Relaxed structures from a DFT study of Mn substituting for Ru at the coincidence interface of RuAl(110) with O-terminated α-quartz SiO2(0001)

They can include metastable forms and reference structures, such as a clean host or a free molecule. Learned potentials proposed many of the starting structures, and made any amorphous part.

A periodic cell (Al66MnO72Ru65Si30, net moment 2.1 μB), relaxed in r2SCAN with the first 38 atoms held:
234
Lattice="0 8.4365 0 -14.9137 0 0 -0.4803 -0.4658 24.4985" pbc="T T T"
Si -7.204 1.386 21.048
Si -12.244 1.448 21.085
Si -4.684 5.603 21.059
Si -9.737 5.685 21.062
Si -2.287 1.564 21.209
Si -14.626 5.866 21.15
O -5.94 1.934 21.897
O -3.353 5.96 21.913
O -13.342 0.714 22.037
O -10.944 1.733 22.004
O -10.786 4.905 22.041
O -5.75 5.009 22.131
O -13.321 6.007 22.081
O -8.534 6.11 22.073
O -8.107 0.61 22.187
O -1.005 1.626 22.215
O -3.445 1.168 22.319
O -0.766 5.387 22.341
Al -2.356 5.418 23.339
Al -5.171 1.172 23.378
Al -14.395 1.254 23.397
Ru -10.044 3.383 23.498
Ru -6.549 3.363 23.513
Al -11.093 0.989 23.643
Al -8.234 5.227 23.639
Al -11.251 5.661 23.627
Ru -9.485 7.542 23.556
Ru -12.856 7.611 23.581
Ru -3.693 7.573 23.608
Al -8.305 1.555 23.715
Ru -0.801 3.388 23.709
Al -14.129 5.356 23.68
Ru -6.838 7.683 23.672
Al -2.236 1.227 23.808
Ru -3.743 3.349 23.796
Al -5.337 5.646 23.759
Ru -0.823 7.485 23.801
Ru -12.723 3.238 23.884
Ru -6.242 1.717 1.102
Ru -12.249 1.819 1.056
Ru -3.241 5.912 1.111
Ru -9.248 5.958 1.14
Ru -0.343 6.01 1.145
Ru -9.263 1.725 1.182
Ru -0.247 1.7 1.199
Ru -3.339 1.76 1.185
Al -7.77 3.842 1.162
Al -4.843 3.869 1.241
Ru -12.219 5.907 1.168
Ru -6.303 5.967 1.178
Al -10.743 8.049 1.156
Al -4.758 8.054 1.198
Al -1.74 3.82 1.292
Al -13.834 3.889 1.335
Al -10.628 3.868 1.317
Al -13.65 8.059 1.26
Al -7.781 8.066 1.258
Al -1.864 8.105 1.279
Al -13.689 1.729 3.332
Al -10.763 1.742 3.317
Al -7.738 1.721 3.288
Al -4.814 1.744 3.305
Al -1.792 1.726 3.301
Ru -12.234 3.844 3.339
Ru -9.226 3.826 3.344
Ru -3.287 3.836 3.303
Ru -6.292 3.856 3.282
Al -10.726 5.941 3.317
Al -4.752 5.946 3.267
Al -13.73 5.956 3.321
Al -7.793 5.966 3.302
Al -1.797 5.958 3.309
Ru -12.208 8.052 3.308
Ru -9.268 8.07 3.305
Ru -6.261 8.053 3.317
Ru -3.309 8.067 3.314
Ru -0.292 8.06 3.306
Ru -0.308 3.839 3.381
Ru -6.272 1.737 5.426
Ru -3.296 1.737 5.399
Ru -0.288 1.734 5.428
Al -10.781 3.837 5.431
Al -7.722 3.848 5.401
Al -1.821 3.842 5.436
Al -4.776 3.855 5.361
Ru -9.255 5.936 5.45
Ru -6.263 5.965 5.383
Ru -3.275 5.964 5.402
Ru -0.313 5.95 5.437
Al -13.75 8.051 5.407
Al -10.709 8.059 5.422
Al -7.791 8.067 5.415
Al -4.771 8.071 5.431
Al -1.781 8.073 5.393
Ru -12.232 1.7 5.487
Ru -9.253 1.745 5.451
Al -13.682 3.843 5.463
Ru -12.23 5.964 5.47
Al -7.751 1.723 7.534
Al -4.747 1.738 7.55
Al -1.81 1.753 7.466
Ru -9.227 3.841 7.517
Ru -6.243 3.845 7.5
Ru -0.307 3.84 7.519
Ru -3.34 3.862 7.503
Al -13.766 5.917 7.525
Al -7.735 5.979 7.474
Al -4.752 5.991 7.453
Ru -6.289 8.088 7.505
Ru -3.219 8.074 7.504
Al -10.761 1.729 7.581
Al -13.734 1.756 7.574
Al -10.753 5.935 7.552
Al -1.8 5.961 7.57
Ru -12.268 8.046 7.563
Ru -0.273 8.062 7.595
Ru -12.176 3.821 7.715
Ru -9.325 8.062 7.655
Al -4.727 8.205 9.439
Mn -7.711 3.924 9.468
Al -1.863 3.962 9.46
Al -13.944 3.816 9.644
Ru -9.191 5.972 9.606
Ru -6.211 5.979 9.585
Ru -9.234 1.71 9.674
Ru -0.409 1.713 9.68
Ru -6.267 1.8 9.739
Al -4.758 3.823 9.66
Ru -12.348 5.836 9.687
Ru -13.609 8.032 9.692
Al -1.798 8.001 9.688
Al -7.598 8.098 9.674
Ru -3.151 1.776 9.767
Ru -10.426 3.871 9.805
Ru -3.409 6.02 9.767
Ru -0.306 5.952 9.799
Ru -10.966 8.049 9.751
Ru -12.298 1.775 9.875
Ru -12.229 3.592 11.513
Ru -9.297 7.8 11.5
Al -7.748 2.431 11.569
Al -10.852 5.902 11.645
Al -4.944 6.681 11.606
Al -4.725 1.548 11.71
Al -1.506 2.574 11.733
Al -1.983 5.655 11.732
Al -7.59 5.844 11.7
Al -14.101 1.089 11.785
Al -10.467 1.775 11.93
Al -13.635 6.283 11.941
O -4.793 -0.101 12.624
O -7.57 4.221 12.572
O -2.293 3.968 12.661
O -14.501 8.002 12.808
O -13.579 4.628 12.855
O -10.485 0.349 13.043
O -8.994 2.342 12.981
O -14.949 2.359 12.981
O -12.006 6.622 12.971
O -6.397 6.573 12.958
O -4.543 2.597 13.101
O -1.832 6.625 13.163
Si -8.409 3.601 13.83
Si -3.49 3.584 13.762
Si -0.847 7.661 13.846
Si -5.813 7.837 13.82
Si -14.102 3.479 13.874
Si -11.285 7.722 13.944
O -6.863 0.515 14.326
O -1.706 0.518 14.346
O -4.219 4.918 14.321
O -9.535 4.56 14.455
O -12.938 2.691 14.717
O -12.391 0.11 14.783
O -15.006 4.309 14.925
O -2.732 2.871 14.999
O -7.438 3.025 14.984
O -10.257 7.007 14.984
O -15.059 6.999 15.147
O -5.008 7.28 15.101
Si -12.358 1.478 15.64
Si -2.119 1.502 15.569
Si -7.088 1.556 15.575
Si -9.657 5.668 15.648
Si -4.496 5.834 15.63
Si -14.674 5.606 15.839
O -10.841 1.766 16.14
O -13.104 5.664 16.207
O -8.174 5.887 16.25
O -5.723 1.673 16.412
O -0.791 1.868 16.397
O -3.112 6.028 16.43
O -8.317 1.053 16.491
O -3.201 0.852 16.581
O -5.639 5.206 16.596
O -10.632 5.131 16.819
O -13.255 1.22 16.954
Si -9.728 1.325 17.247
O -0.614 5.436 17.188
Si -7.066 5.411 17.345
Si -4.564 1.134 17.4
Si -12.1 5.405 17.445
Si -14.729 1.385 17.574
Si -2.154 5.544 17.632
O -10.13 -0.045 18.014
O -5.003 -0.256 18.076
O -7.495 4.031 18.073
O -2.61 4.086 18.125
O -0.362 -0.005 18.184
O -9.594 2.517 18.328
O -12.602 4.107 18.263
O -12.074 6.685 18.431
O -6.985 6.559 18.477
O -4.354 2.219 18.584
O -14.674 2.5 18.738
O -2.206 6.619 18.839
Si -8.583 3.475 19.151
Si -6.023 7.629 19.2
Si -11.099 7.759 19.155
Si -3.55 3.438 19.253
Si -13.637 3.56 19.378
Si -1.233 7.785 19.377
O -6.89 0.396 19.813
O -11.971 0.518 19.792
O -4.54 4.558 19.832
O -9.352 4.72 19.819
O -14.512 4.764 19.994
O -2.175 0.455 20.063
O -10.295 7.033 20.349
O -7.919 2.654 20.358
O -5.202 6.981 20.409
O -2.623 2.958 20.497
O -15.131 7.24 20.502
O -12.822 2.865 20.571

A periodic cell (Al66MnO72Ru65Si30, net moment 3.6 μB), relaxed in r2SCAN with the first 38 atoms held:
234
Lattice="0 8.4365 0 -14.9137 0 0 -0.4803 -0.4658 24.4985" pbc="T T T"
Si -7.204 1.386 21.048
Si -12.244 1.448 21.085
Si -4.684 5.603 21.059
Si -9.737 5.685 21.062
Si -2.287 1.564 21.209
Si -14.626 5.866 21.15
O -5.94 1.934 21.897
O -3.353 5.96 21.913
O -13.342 0.714 22.037
O -10.944 1.733 22.004
O -10.786 4.905 22.041
O -5.75 5.009 22.131
O -13.321 6.007 22.081
O -8.534 6.11 22.073
O -8.107 0.61 22.187
O -1.005 1.626 22.215
O -3.445 1.168 22.319
O -0.766 5.387 22.341
Al -2.356 5.418 23.339
Al -5.171 1.172 23.378
Al -14.395 1.254 23.397
Ru -10.044 3.383 23.498
Ru -6.549 3.363 23.513
Al -11.093 0.989 23.643
Al -8.234 5.227 23.639
Al -11.251 5.661 23.627
Ru -9.485 7.542 23.556
Ru -12.856 7.611 23.581
Ru -3.693 7.573 23.608
Al -8.305 1.555 23.715
Ru -0.801 3.388 23.709
Al -14.129 5.356 23.68
Ru -6.838 7.683 23.672
Al -2.236 1.227 23.808
Ru -3.743 3.349 23.796
Al -5.337 5.646 23.759
Ru -0.823 7.485 23.801
Ru -12.723 3.238 23.884
Ru -6.238 1.714 1.102
Ru -12.242 1.82 1.056
Ru -3.237 5.911 1.11
Ru -9.241 5.957 1.145
Ru -0.338 6.011 1.147
Ru -9.258 1.723 1.185
Ru -0.24 1.7 1.197
Ru -3.336 1.762 1.183
Al -7.764 3.841 1.163
Al -4.841 3.87 1.241
Ru -12.211 5.907 1.169
Ru -6.301 5.965 1.181
Al -10.736 8.047 1.156
Al -4.754 8.052 1.198
Al -1.734 3.82 1.293
Al -13.829 3.89 1.33
Al -10.618 3.868 1.317
Al -13.64 8.059 1.258
Al -7.779 8.065 1.259
Al -1.857 8.106 1.273
Al -13.678 1.727 3.335
Al -10.743 1.741 3.328
Al -7.735 1.716 3.298
Al -4.806 1.742 3.305
Al -1.78 1.727 3.298
Ru -12.223 3.84 3.331
Ru -9.209 3.826 3.344
Ru -3.283 3.836 3.303
Ru -6.283 3.853 3.283
Al -10.712 5.935 3.332
Al -4.751 5.948 3.274
Al -13.708 5.955 3.322
Al -7.785 5.966 3.321
Al -1.792 5.957 3.311
Ru -12.192 8.052 3.309
Ru -9.262 8.063 3.313
Ru -6.255 8.053 3.312
Ru -3.296 8.068 3.302
Ru -0.278 8.059 3.298
Ru -0.297 3.84 3.375
Ru -6.254 1.739 5.425
Ru -3.278 1.744 5.395
Ru -0.277 1.736 5.43
Al -13.661 3.841 5.445
Al -10.775 3.828 5.41
Al -7.695 3.842 5.406
Al -1.809 3.848 5.424
Al -4.776 3.855 5.371
Ru -6.252 5.964 5.408
Ru -3.271 5.966 5.402
Ru -0.291 5.953 5.423
Al -13.729 8.051 5.397
Al -10.685 8.051 5.435
Al -7.782 8.061 5.411
Al -4.748 8.072 5.404
Al -1.763 8.073 5.372
Ru -12.215 1.69 5.489
Ru -9.239 1.743 5.478
Ru -9.238 5.915 5.497
Ru -12.204 5.965 5.485
Al -7.71 1.711 7.541
Al -4.731 1.765 7.545
Al -1.797 1.764 7.486
Ru -9.216 3.797 7.519
Ru -0.284 3.845 7.495
Ru -3.323 3.873 7.49
Al -13.746 5.917 7.522
Al -7.722 6.001 7.532
Al -4.741 5.99 7.493
Al -1.765 5.97 7.536
Ru -6.24 8.09 7.47
Ru -3.191 8.087 7.47
Al -10.744 1.711 7.606
Al -13.707 1.76 7.566
Ru -6.261 3.86 7.559
Al -10.702 5.923 7.618
Ru -12.229 8.024 7.588
Ru -0.248 8.074 7.569
Ru -12.147 3.817 7.688
Ru -9.291 8.045 7.696
Al -1.822 3.941 9.438
Al -4.69 8.211 9.394
Al -13.908 3.857 9.606
Ru -7.867 4.011 9.566
Al -7.51 8.131 9.56
Ru -9.19 1.652 9.736
Ru -0.358 1.746 9.676
Ru -6.24 1.838 9.746
Al -4.725 3.861 9.659
Ru -12.324 5.882 9.673
Ru -6.183 5.994 9.664
Ru -3.287 6.028 9.693
Ru -13.607 8.081 9.681
Ru -10.988 8.12 9.738
Al -1.759 8.052 9.661
Ru -3.164 1.782 9.784
Ru -10.447 3.914 9.764
Ru -0.284 5.976 9.777
Ru -12.264 1.826 9.881
Ru -9.14 6.184 9.948
Ru -12.261 3.652 11.521
Al -4.7 6.677 11.491
Al -7.673 2.613 11.588
Al -10.891 5.845 11.626
Al -4.751 1.47 11.716
Al -1.522 2.554 11.717
Al -1.935 5.648 11.714
Al -14.054 1.16 11.792
Al -7.41 5.723 11.755
Mn -8.892 8.103 11.767
Al -10.485 1.914 11.925
Al -13.649 6.324 11.896
O -2.314 3.961 12.643
O -5.02 8.145 12.615
O -7.342 4.241 12.795
O -14.483 8.033 12.779
O -13.568 4.725 12.888
O -11.873 6.683 12.945
O -10.371 0.393 12.979
O -14.925 2.41 12.982
O -9.003 2.512 12.957
O -4.495 2.47 13.13
O -1.818 6.648 13.134
O -7.37 7.022 13.055
Si -3.503 3.551 13.743
Si -0.844 7.704 13.809
Si -6.168 7.85 13.777
Si -14.102 3.548 13.874
Si -8.405 3.689 13.908
Si -11.228 7.825 13.914
O -1.717 0.562 14.297
O -4.306 4.868 14.261
O -6.843 0.759 14.354
O -9.534 4.731 14.384
O -12.371 0.235 14.665
O -12.944 2.793 14.762
O -15.045 4.359 14.906
O -2.728 2.916 15.012
O -10.232 7.146 15.009
O -5.385 7.104 14.982
O -15.066 7.064 15.122
O -7.608 3.114 15.18
Si -2.147 1.517 15.545
Si -12.368 1.539 15.625
Si -9.678 5.768 15.643
Si -4.653 5.779 15.564
Si -7.126 1.651 15.681
Si -14.737 5.659 15.822
O -10.849 1.782 16.151
O -13.182 5.712 16.243
O -8.217 5.927 16.302
O -0.834 1.856 16.406
O -3.275 6.072 16.366
O -3.267 0.847 16.508
O -5.762 1.78 16.509
O -8.327 1.031 16.565
O -5.709 5.106 16.594
O -10.693 5.183 16.755
O -13.282 1.195 16.906
O -0.746 5.503 17.121
Si -9.76 1.313 17.274
Si -4.578 1.148 17.408
Si -12.143 5.417 17.438
Si -7.111 5.384 17.365
Si -14.744 1.373 17.56
Si -2.285 5.604 17.564
O -5.046 -0.256 18.035
O -10.177 -0.071 18.003
O -7.555 4.004 18.076
O -2.691 4.138 18.085
O -0.371 -0.014 18.178
O -12.611 4.092 18.233
O -9.652 2.491 18.374
O -6.975 6.518 18.505
O -12.102 6.66 18.468
O -4.294 2.175 18.623
O -14.668 2.492 18.719
O -2.296 6.676 18.777
Si -8.625 3.456 19.169
Si -6.026 7.621 19.194
Si -11.122 7.744 19.167
Si -3.54 3.442 19.258
Si -13.635 3.554 19.366
Si -1.269 7.779 19.355
O -6.889 0.389 19.816
O -11.984 0.51 19.796
O -9.378 4.715 19.82
O -4.553 4.531 19.855
O -14.498 4.761 19.992
O -2.182 0.457 20.064
O -7.934 2.649 20.367
O -10.293 7.036 20.353
O -5.178 6.983 20.392
O -2.583 2.968 20.483
O -15.175 7.208 20.474
O -12.814 2.862 20.557

A periodic cell (Al66MnO72Ru65Si30, net moment 1.4 μB), relaxed in r2SCAN with the first 38 atoms held:
234
Lattice="0 8.4365 0 -14.9137 0 0 -0.4803 -0.4658 24.4985" pbc="T T T"
Si -7.204 1.386 21.048
Si -12.244 1.448 21.085
Si -4.684 5.603 21.059
Si -9.737 5.685 21.062
Si -2.287 1.564 21.209
Si -14.626 5.866 21.15
O -5.94 1.934 21.897
O -3.353 5.96 21.913
O -13.342 0.714 22.037
O -10.944 1.733 22.004
O -10.786 4.905 22.041
O -5.75 5.009 22.131
O -13.321 6.007 22.081
O -8.534 6.11 22.073
O -8.107 0.61 22.187
O -1.005 1.626 22.215
O -3.445 1.168 22.319
O -0.766 5.387 22.341
Al -2.356 5.418 23.339
Al -5.171 1.172 23.378
Al -14.395 1.254 23.397
Ru -10.044 3.383 23.498
Ru -6.549 3.363 23.513
Al -11.093 0.989 23.643
Al -8.234 5.227 23.639
Al -11.251 5.661 23.627
Ru -9.485 7.542 23.556
Ru -12.856 7.611 23.581
Ru -3.693 7.573 23.608
Al -8.305 1.555 23.715
Ru -0.801 3.388 23.709
Al -14.129 5.356 23.68
Ru -6.838 7.683 23.672
Al -2.236 1.227 23.808
Ru -3.743 3.349 23.796
Al -5.337 5.646 23.759
Ru -0.823 7.485 23.801
Ru -12.723 3.238 23.884
Ru -6.244 1.718 1.104
Ru -12.249 1.82 1.053
Ru -3.242 5.91 1.111
Ru -9.247 5.957 1.141
Ru -0.346 6.01 1.147
Ru -9.263 1.725 1.183
Ru -0.249 1.7 1.198
Ru -3.341 1.762 1.183
Al -7.769 3.842 1.163
Al -4.847 3.869 1.247
Ru -12.219 5.906 1.167
Ru -6.304 5.965 1.179
Al -10.742 8.048 1.155
Al -4.763 8.054 1.197
Al -1.743 3.82 1.296
Al -13.838 3.89 1.334
Al -10.624 3.868 1.317
Al -13.65 8.059 1.257
Al -7.782 8.066 1.258
Al -1.863 8.105 1.277
Al -13.694 1.73 3.325
Al -10.759 1.742 3.314
Al -7.741 1.717 3.291
Al -4.819 1.743 3.304
Al -1.793 1.726 3.299
Ru -12.233 3.844 3.331
Ru -9.219 3.825 3.347
Ru -3.295 3.836 3.312
Ru -6.298 3.856 3.293
Al -10.725 5.94 3.316
Al -4.757 5.946 3.271
Al -13.731 5.955 3.32
Al -7.794 5.967 3.309
Al -1.802 5.958 3.314
Ru -12.208 8.052 3.305
Ru -9.271 8.067 3.31
Ru -6.265 8.052 3.319
Ru -3.312 8.067 3.305
Ru -0.29 8.059 3.305
Ru -0.312 3.84 3.381
Ru -6.274 1.735 5.428
Ru -3.301 1.742 5.393
Ru -0.288 1.73 5.428
Al -10.778 3.833 5.422
Al -7.721 3.844 5.432
Al -1.824 3.845 5.439
Al -4.797 3.851 5.389
Ru -6.267 5.961 5.398
Ru -3.286 5.959 5.405
Ru -0.313 5.958 5.441
Al -13.735 8.05 5.411
Al -10.718 8.057 5.424
Al -7.793 8.063 5.415
Al -4.768 8.068 5.422
Al -1.796 8.073 5.37
Ru -12.239 1.705 5.464
Ru -9.254 1.751 5.456
Al -13.683 3.845 5.455
Ru -9.256 5.922 5.459
Ru -12.228 5.961 5.46
Al -7.746 1.711 7.535
Al -4.748 1.745 7.535
Al -1.817 1.768 7.457
Ru -0.302 3.844 7.512
Ru -3.357 3.864 7.51
Al -13.748 5.919 7.526
Al -7.737 5.98 7.494
Al -4.764 5.984 7.472
Ru -6.269 8.083 7.501
Ru -3.214 8.076 7.492
Al -10.79 1.706 7.552
Al -13.718 1.758 7.571
Ru -9.222 3.826 7.577
Ru -6.295 3.839 7.59
Al -10.752 5.947 7.552
Al -1.809 5.953 7.562
Ru -12.271 8.044 7.583
Ru -9.295 8.052 7.616
Ru -0.305 8.068 7.564
Ru -12.15 3.826 7.669
Al -4.711 8.197 9.428
Al -1.858 3.96 9.452
Ru -9.302 1.638 9.629
Al -13.878 3.824 9.599
Ru -6.228 5.956 9.603
Al -7.564 8.1 9.645
Ru -0.409 1.737 9.673
Ru -6.225 1.796 9.718
Al -4.752 3.844 9.694
Ru -7.847 3.882 9.682
Ru -12.311 5.872 9.675
Ru -9.201 6.038 9.65
Ru -13.734 8.029 9.659
Al -1.796 8.01 9.68
Mn -10.953 8.052 9.704
Ru -3.144 1.787 9.761
Ru -10.428 3.867 9.819
Ru -0.306 5.939 9.795
Ru -3.391 6.026 9.764
Ru -12.285 1.754 9.867
Al -7.804 1.817 11.536
Ru -12.228 3.589 11.508
Ru -9.229 7.814 11.493
Al -10.847 5.893 11.647
Al -4.865 6.724 11.608
Al -4.674 1.576 11.711
Al -1.48 2.596 11.733
Al -1.969 5.661 11.732
Al -14.061 1.111 11.779
Al -7.546 5.913 11.775
Al -10.491 1.803 11.938
Al -13.598 6.282 11.929
O -4.656 -0.031 12.65
O -2.265 3.988 12.662
O -7.601 4.528 12.817
O -14.466 8.021 12.8
O -8.929 2.375 12.897
O -13.555 4.634 12.859
O -6.25 6.662 12.907
O -10.456 0.352 13.024
O -14.934 2.372 12.973
O -11.981 6.631 12.961
O -4.54 2.663 13.073
O -1.797 6.644 13.148
Si -8.408 3.626 13.821
Si -3.473 3.613 13.758
Si -0.812 7.676 13.838
Si -5.704 7.898 13.817
Si -14.082 3.483 13.875
Si -11.246 7.716 13.937
O -6.807 0.535 14.302
O -1.676 0.526 14.346
O -4.176 4.954 14.325
O -9.643 4.412 14.531
O -12.928 2.679 14.715
O -12.344 0.101 14.788
O -14.988 4.313 14.924
O -10.218 6.955 14.94
O -2.725 2.871 14.983
O -7.458 3.001 14.979
O -15.031 7.004 15.137
O -4.953 7.317 15.118
Si -12.339 1.472 15.642
Si -2.108 1.508 15.564
Si -7.08 1.552 15.568
Si -9.669 5.604 15.639
Si -4.47 5.857 15.636
Si -14.657 5.611 15.837
O -10.827 1.764 16.149
O -13.088 5.664 16.21
O -8.17 5.826 16.208
O -5.721 1.674 16.418
O -0.786 1.88 16.4
O -3.091 6.038 16.446
O -8.304 1.011 16.476
O -3.193 0.861 16.574
O -5.622 5.224 16.586
O -13.25 1.21 16.945
O -10.623 5.167 16.868
Si -9.705 1.314 17.243
O -0.596 5.444 17.187
Si -7.06 5.411 17.322
Si -4.555 1.139 17.398
Si -12.1 5.419 17.464
Si -14.721 1.385 17.57
Si -2.133 5.545 17.641
O -10.125 -0.048 18.018
O -4.986 -0.249 18.084
O -7.464 4.044 18.089
O -2.589 4.086 18.13
O -0.359 -0.003 18.182
O -9.555 2.513 18.314
O -12.601 4.117 18.277
O -6.993 6.585 18.433
O -12.097 6.701 18.448
O -4.342 2.225 18.581
O -14.662 2.496 18.738
O -2.188 6.612 18.853
Si -8.565 3.482 19.15
Si -6.027 7.631 19.187
Si -11.099 7.764 19.156
Si -3.539 3.441 19.253
Si -13.636 3.561 19.384
Si -1.223 7.788 19.381
O -6.891 0.398 19.811
O -11.965 0.529 19.79
O -4.53 4.559 19.833
O -9.347 4.719 19.82
O -14.52 4.761 19.997
O -2.171 0.455 20.064
O -7.915 2.66 20.365
O -10.299 7.033 20.351
O -5.22 6.97 20.401
O -2.618 2.96 20.5
O -15.12 7.246 20.507
O -12.825 2.868 20.582

A periodic cell (Al66MnO72Ru65Si30, net moment 1.4 μB), relaxed in r2SCAN with the first 38 atoms held:
234
Lattice="0 8.4365 0 -14.9137 0 0 -0.4803 -0.4658 24.4985" pbc="T T T"
Si -7.204 1.386 21.048
Si -12.244 1.448 21.085
Si -4.684 5.603 21.059
Si -9.737 5.685 21.062
Si -2.287 1.564 21.209
Si -14.626 5.866 21.15
O -5.94 1.934 21.897
O -3.353 5.96 21.913
O -13.342 0.714 22.037
O -10.944 1.733 22.004
O -10.786 4.905 22.041
O -5.75 5.009 22.131
O -13.321 6.007 22.081
O -8.534 6.11 22.073
O -8.107 0.61 22.187
O -1.005 1.626 22.215
O -3.445 1.168 22.319
O -0.766 5.387 22.341
Al -2.356 5.418 23.339
Al -5.171 1.172 23.378
Al -14.395 1.254 23.397
Ru -10.044 3.383 23.498
Ru -6.549 3.363 23.513
Al -11.093 0.989 23.643
Al -8.234 5.227 23.639
Al -11.251 5.661 23.627
Ru -9.485 7.542 23.556
Ru -12.856 7.611 23.581
Ru -3.693 7.573 23.608
Al -8.305 1.555 23.715
Ru -0.801 3.388 23.709
Al -14.129 5.356 23.68
Ru -6.838 7.683 23.672
Al -2.236 1.227 23.808
Ru -3.743 3.349 23.796
Al -5.337 5.646 23.759
Ru -0.823 7.485 23.801
Ru -12.723 3.238 23.884
Ru -6.242 1.714 1.103
Ru -12.247 1.819 1.053
Ru -3.242 5.906 1.11
Ru -9.246 5.956 1.141
Ru -0.344 6.008 1.146
Ru -9.261 1.723 1.183
Ru -0.248 1.698 1.197
Ru -3.342 1.761 1.182
Al -7.768 3.841 1.165
Al -4.85 3.867 1.248
Ru -12.217 5.903 1.167
Ru -6.303 5.963 1.18
Al -10.741 8.046 1.154
Al -4.759 8.051 1.199
Al -1.738 3.817 1.296
Al -13.836 3.887 1.335
Al -10.622 3.865 1.319
Al -13.649 8.056 1.255
Al -7.78 8.063 1.257
Al -1.866 8.102 1.275
Al -13.69 1.724 3.322
Al -10.759 1.737 3.314
Al -7.735 1.713 3.291
Al -4.818 1.74 3.307
Al -1.792 1.721 3.298
Ru -12.23 3.839 3.337
Ru -3.291 3.831 3.307
Ru -6.298 3.852 3.296
Al -13.727 5.949 3.321
Al -10.724 5.934 3.317
Al -4.757 5.94 3.274
Al -7.79 5.963 3.31
Al -1.8 5.952 3.31
Ru -12.206 8.047 3.299
Ru -6.261 8.048 3.318
Ru -9.268 8.063 3.304
Ru -3.308 8.062 3.31
Ru -0.291 8.053 3.3
Ru -9.218 3.821 3.353
Ru -0.309 3.834 3.38
Ru -6.271 1.735 5.435
Ru -3.295 1.727 5.393
Ru -0.284 1.727 5.422
Al -10.771 3.823 5.435
Al -7.729 3.837 5.442
Al -4.78 3.845 5.378
Al -1.828 3.834 5.435
Ru -6.267 5.946 5.403
Ru -0.313 5.941 5.435
Ru -3.276 5.957 5.403
Al -13.75 8.038 5.394
Al -10.708 8.05 5.412
Al -7.783 8.054 5.41
Al -4.773 8.06 5.426
Al -1.777 8.065 5.383
Ru -12.238 1.685 5.467
Ru -9.249 1.736 5.45
Al -13.68 3.836 5.455
Ru -9.256 5.922 5.461
Ru -12.221 5.957 5.469
Al -10.773 1.722 7.544
Al -7.75 1.701 7.534
Al -4.738 1.728 7.537
Al -1.805 1.747 7.454
Ru -0.312 3.83 7.509
Ru -3.351 3.853 7.512
Al -13.76 5.905 7.524
Al -7.741 5.971 7.501
Al -4.751 5.981 7.458
Ru -12.27 8.026 7.544
Ru -6.278 8.073 7.508
Ru -3.208 8.066 7.493
Al -13.728 1.743 7.572
Ru -9.217 3.822 7.594
Ru -6.264 3.829 7.584
Al -10.735 5.908 7.576
Al -1.797 5.95 7.567
Ru -9.322 8.04 7.621
Ru -0.266 8.053 7.584
Ru -12.197 3.811 7.651
Al -4.697 8.19 9.426
Al -1.845 3.963 9.455
Ru -9.289 1.662 9.609
Al -13.922 3.803 9.613
Ru -6.192 5.96 9.6
Al -7.609 8.074 9.643
Ru -0.401 1.704 9.679
Ru -6.219 1.76 9.729
Mn -10.513 3.849 9.746
Al -4.733 3.818 9.7
Ru -7.742 3.874 9.653
Ru -12.316 5.813 9.692
Ru -9.174 5.978 9.675
Ru -13.601 8.034 9.682
Ru -10.974 8.027 9.715
Al -1.784 7.989 9.678
Ru -3.121 1.777 9.762
Ru -0.286 5.948 9.793
Ru -3.393 6.015 9.765
Ru -12.248 1.783 9.878
Al -7.817 1.818 11.533
Ru -12.251 3.618 11.516
Ru -9.288 7.872 11.499
Al -4.864 6.743 11.614
Al -4.656 1.573 11.712
Al -1.475 2.602 11.735
Al -1.954 5.667 11.726
Al -10.843 5.896 11.662
Al -7.565 5.931 11.749
Al -14.07 1.118 11.785
Al -10.474 1.84 11.94
Al -13.619 6.311 11.947
O -4.637 -0.024 12.666
O -2.261 3.997 12.661
O -7.602 4.582 12.84
O -14.48 8.027 12.805
O -8.917 2.415 12.893
O -13.572 4.674 12.879
O -11.991 6.67 12.947
O -6.283 6.716 12.876
O -14.931 2.387 12.974
O -10.471 0.412 13.063
O -4.537 2.673 13.063
O -1.813 6.656 13.143
Si -3.475 3.625 13.752
Si -8.404 3.66 13.826
Si -0.83 7.684 13.841
Si -5.715 7.921 13.813
Si -14.084 3.502 13.878
Si -11.259 7.745 13.939
O -1.685 0.541 14.345
O -6.806 0.569 14.297
O -4.186 4.966 14.313
O -9.652 4.426 14.536
O -12.927 2.695 14.712
O -12.367 0.109 14.799
O -14.998 4.312 14.937
O -10.233 6.969 14.934
O -2.735 2.885 14.985
O -7.458 3.028 14.987
O -15.052 7.007 15.138
O -4.984 7.316 15.115
Si -12.351 1.485 15.644
Si -2.121 1.52 15.565
Si -7.088 1.575 15.569
Si -9.683 5.621 15.639
Si -4.488 5.86 15.631
Si -14.671 5.618 15.842
O -10.839 1.771 16.154
O -13.103 5.678 16.215
O -8.184 5.844 16.213
O -5.734 1.688 16.429
O -0.805 1.888 16.409
O -3.11 6.042 16.444
O -8.315 1.025 16.468
O -3.211 0.865 16.564
O -5.638 5.222 16.579
O -13.265 1.23 16.947
O -10.637 5.18 16.866
Si -9.714 1.317 17.242
O -0.613 5.453 17.19
Si -7.073 5.414 17.319
Si -4.566 1.142 17.399
Si -12.114 5.425 17.466
Si -14.735 1.39 17.575
Si -2.151 5.55 17.64
O -10.132 -0.051 18.011
O -4.996 -0.25 18.078
O -7.478 4.043 18.08
O -2.602 4.089 18.126
O -0.366 -0.003 18.18
O -9.564 2.508 18.321
O -12.612 4.116 18.271
O -6.996 6.579 18.438
O -12.106 6.7 18.458
O -4.343 2.219 18.588
O -14.674 2.495 18.748
O -2.203 6.616 18.853
Si -8.57 3.479 19.149
Si -6.03 7.629 19.187
Si -11.101 7.763 19.156
Si -3.542 3.44 19.255
Si -13.641 3.56 19.385
Si -1.229 7.787 19.38
O -6.893 0.395 19.812
O -11.963 0.53 19.79
O -4.534 4.555 19.835
O -9.35 4.717 19.822
O -14.521 4.761 19.999
O -2.173 0.455 20.065
O -10.296 7.033 20.349
O -7.912 2.66 20.362
O -5.218 6.97 20.398
O -2.617 2.96 20.5
O -15.124 7.243 20.503
O -12.824 2.868 20.579
